Computed values

Crystal & Symmetry & System & Method & Remark & Result \\
\hline
SrO2 & C2/c & +2.25% shear strain between [010] and [001] & HSE06+BSE & - & E_b (lowest direct exciton) 2.458 eV; optical gap (lowest bright exciton) 4.648 eV; n_BSE(589 nm) 1.873 \\
KLaAs & Imm2 & at 4 GPa & revTPSS & - & theoretical energy gap 0.00 eV \\
Ni4Co3Pt3 & P3m1 & - & MACE-MPA-0 (machine-learned potential) & without LO-TO splitting & highest-frequency Γ mode without LO–TO splitting 263 cm^-1 \\
Cs2Te3 & Cmc2_1 & +1% uniaxial strain along [100] & DFT-r2SCAN & - & m_e* 0.42 mₑ \\
2H-tungsten(IV) telluride & - & -1.5% uniaxial strain along [11-20] & DFT-HSE06 & doubtful & optical absorption threshold at 10 per micron 1.766 eV \\
CrMn2S6 & C2/m & - & MACE-MPA-0 (machine-learned potential) & doubtful: it includes the strain energy of another functional's geometry & formation energy from the elements -0.53 eV per atom \\
HgZnMg2SSe3 & Pm & at 1 GPa & LMBJ & - & m_e* 0.21 mₑ \\
Mn3MgSe2Te2 & P3m1 & - & PET-OMat-S (machine-learned potential) & without LO-TO splitting & highest-frequency Γ mode without LO–TO splitting 269 cm^-1 \\
CuAlO2 & I-42d & - & DFT-PBEsol & - & DOS within ~0.2 eV of E_F 0.528 states/eV per atom \\
Zn4CaSr3O8 & Pm & - & vdW-DF2 & - & m_e* 0.33 mₑ \\
Ca4Mg2As2BiSb & Cm & +1% uniaxial strain along [001] & DFT-r2SCAN & - & hole effective mass (harmonic mean over directions) 0.458 mₑ \\
Ni9Fe2As & P4/mmm & - & LDA+SOC & - & net spin moment 0.81 μB/atom \\